{"compound": "La4Ni2Sn5", "space_group": "C2/m", "method": "DFT-r2SCAN", "mean Bader basin volume (La) [Å³]": 25.0, "mean Bader basin volume (Ni) [Å³]": 16.8, "mean Bader basin volume (Sn) [Å³]": 31.1}
{"compound": "TiCu4Zn5", "space_group": "P4/mmm", "method": "DFT-r2SCAN", "mean Bader basin volume (Ti) [Å³]": 12.2, "mean Bader basin volume (Cu) [Å³]": 12.7, "mean Bader basin volume (Zn) [Å³]": 13.4}
{"compound": "Ca4BiO(PO4)3", "space_group": "P21/m", "method": "DFT-r2SCAN", "mean Bader basin volume (Ca) [Å³]": 11.9, "mean Bader basin volume (Bi) [Å³]": 18.1, "mean Bader basin volume (P) [Å³]": 2.8, "mean Bader basin volume (O) [Å³]": 14.9}
{"compound": "ZrAt2Cl", "space_group": "Cmcm", "method": "r2SCAN+rVV10", "mean Bader basin volume (Zr) [Å³]": 15.2, "mean Bader basin volume (At) [Å³]": 49.9, "mean Bader basin volume (Cl) [Å³]": 31.0}
{"compound": "Mn5Ti(PO4)6", "space_group": "P1", "method": "r2SCAN+U", "mean Bader basin volume (Mn) [Å³]": 9.1, "mean Bader basin volume (Ti) [Å³]": 6.7, "mean Bader basin volume (P) [Å³]": 2.8, "mean Bader basin volume (O) [Å³]": 15.2}
{"compound": "Sc6Ru7Ga16", "space_group": "Fm-3m", "method": "DFT-r2SCAN", "mean Bader basin volume (Sc) [Å³]": 11.9, "mean Bader basin volume (Ru) [Å³]": 20.1, "mean Bader basin volume (Ga) [Å³]": 16.0}
{"compound": "In2MoO6", "space_group": "P42/mnm", "method": "DFT-r2SCAN", "mean Bader basin volume (In) [Å³]": 11.5, "mean Bader basin volume (Mo) [Å³]": 8.4, "mean Bader basin volume (O) [Å³]": 13.2}
{"compound": "CaPd2Bi", "space_group": "Fm-3m", "method": "DFT-r2SCAN", "mean Bader basin volume (Ca) [Å³]": 12.5, "mean Bader basin volume (Pd) [Å³]": 21.8, "mean Bader basin volume (Bi) [Å³]": 25.3}
{"compound": "SrCa2YSe4", "space_group": "P2/m", "method": "r2SCAN+rVV10", "mean Bader basin volume (Sr) [Å³]": 18.3, "mean Bader basin volume (Ca) [Å³]": 13.9, "mean Bader basin volume (Y) [Å³]": 16.6, "mean Bader basin volume (Se) [Å³]": 36.4}
{"compound": "Cu6CoO8", "space_group": "Fm-3m", "method": "r2SCAN+U", "mean Bader basin volume (Cu) [Å³]": 13.5, "mean Bader basin volume (Co) [Å³]": 8.9, "mean Bader basin volume (O) [Å³]": 11.2}
{"compound": "CaPdIO6", "space_group": "P-31c", "method": "DFT-r2SCAN", "mean Bader basin volume (Ca) [Å³]": 12.4, "mean Bader basin volume (Pd) [Å³]": 12.8, "mean Bader basin volume (I) [Å³]": 8.6, "mean Bader basin volume (O) [Å³]": 14.2}
{"compound": "SrGaSn2", "space_group": "C2/c", "method": "DFT-r2SCAN", "mean Bader basin volume (Sr) [Å³]": 21.0, "mean Bader basin volume (Ga) [Å³]": 23.8, "mean Bader basin volume (Sn) [Å³]": 33.5}
{"compound": "K3Ag4F12", "space_group": "Im-3", "method": "DFT-r2SCAN", "mean Bader basin volume (K) [Å³]": 19.4, "mean Bader basin volume (Ag) [Å³]": 13.8, "mean Bader basin volume (F) [Å³]": 14.8}
{"compound": "Sc2PdGa2", "space_group": "C2/m", "method": "DFT-r2SCAN", "mean Bader basin volume (Sc) [Å³]": 12.2, "mean Bader basin volume (Pd) [Å³]": 23.6, "mean Bader basin volume (Ga) [Å³]": 22.4}
{"compound": "Ti10FeSb5", "space_group": "I422", "method": "DFT-r2SCAN", "mean Bader basin volume (Ti) [Å³]": 12.7, "mean Bader basin volume (Fe) [Å³]": 19.0, "mean Bader basin volume (Sb) [Å³]": 28.1}
{"compound": "TiTa4Nb4", "space_group": "I4/mmm", "method": "DFT-r2SCAN", "mean Bader basin volume (Ti) [Å³]": 11.6, "mean Bader basin volume (Ta) [Å³]": 19.7, "mean Bader basin volume (Nb) [Å³]": 17.7}
{"compound": "ZnCoAs2O7", "space_group": "P21/c", "method": "r2SCAN+U", "mean Bader basin volume (Zn) [Å³]": 9.3, "mean Bader basin volume (Co) [Å³]": 10.6, "mean Bader basin volume (As) [Å³]": 7.4, "mean Bader basin volume (O) [Å³]": 14.2}
{"compound": "Y2HfRh5Ga2", "space_group": "P4/mbm", "method": "DFT-r2SCAN", "mean Bader basin volume (Y) [Å³]": 14.3, "mean Bader basin volume (Hf) [Å³]": 13.7, "mean Bader basin volume (Rh) [Å³]": 20.9, "mean Bader basin volume (Ga) [Å³]": 12.3}
{"compound": "Ba2TcO4", "space_group": "I4/mmm", "method": "DFT-r2SCAN", "mean Bader basin volume (Ba) [Å³]": 22.9, "mean Bader basin volume (Tc) [Å³]": 10.3, "mean Bader basin volume (O) [Å³]": 13.1}
{"compound": "Ba3La2Cr2Ti3O15", "space_group": "Cmmm", "method": "r2SCAN+U", "mean Bader basin volume (Ba) [Å³]": 20.1, "mean Bader basin volume (La) [Å³]": 17.7, "mean Bader basin volume (Cr) [Å³]": 7.3, "mean Bader basin volume (Ti) [Å³]": 6.8, "mean Bader basin volume (O) [Å³]": 11.8}
{"compound": "Sr2CaBiO6", "space_group": "R-3", "method": "DFT-r2SCAN", "mean Bader basin volume (Sr) [Å³]": 17.6, "mean Bader basin volume (Ca) [Å³]": 11.2, "mean Bader basin volume (Bi) [Å³]": 12.0, "mean Bader basin volume (O) [Å³]": 15.6}
{"compound": "Y6Pd5Zn", "space_group": "Cmmm", "method": "DFT-r2SCAN", "mean Bader basin volume (Y) [Å³]": 15.8, "mean Bader basin volume (Pd) [Å³]": 28.0, "mean Bader basin volume (Zn) [Å³]": 24.1}
{"compound": "Pd3Cu2Al", "space_group": "Cmmm", "method": "DFT-r2SCAN", "mean Bader basin volume (Pd) [Å³]": 17.5, "mean Bader basin volume (Cu) [Å³]": 11.1, "mean Bader basin volume (Al) [Å³]": 5.8}
{"compound": "SrCu5As2", "space_group": "Immm", "method": "DFT-r2SCAN", "mean Bader basin volume (Sr) [Å³]": 17.6, "mean Bader basin volume (Cu) [Å³]": 14.1, "mean Bader basin volume (As) [Å³]": 20.7}